First-principles data

cubic La$_4$AsSe$_3$ in Pm$\bar{3}$m was studied in r2SCAN+rVV10, where its B$_0$ equals 76 GPa.
Within r2SCAN meta-GGA, tetragonal AgCu$_7$ in P4/mmm is found to have a B$_0$ of 152 GPa.
Within r2SCAN meta-GGA, monoclinic Mg$_2$BiNa$_3$O$_6$ in C2/m is found to have a B$_0$ of 100 GPa.
Within r2SCAN meta-GGA, monoclinic Na$_5$GeP$_3$ in P2$_1$/c is found to have a B$_0$ of 33 GPa.
orthorhombic GaRuMg in Amm2 was studied in r2SCAN meta-GGA, where its B$_0$ equals 134 GPa.
hexagonal MoV$_3$S$_6$ in P6$_3$22 was studied in r2SCAN meta-GGA, where its B$_0$ equals 92 GPa.
Within r2SCAN meta-GGA, trigonal MgBiTeO$_6$ in P$\bar{3}$1c is found to have a B$_0$ of 139 GPa.
Within r2SCAN+rVV10, C12H12CaN2O8 in P21/c is found to have a B$_0$ of 22 GPa.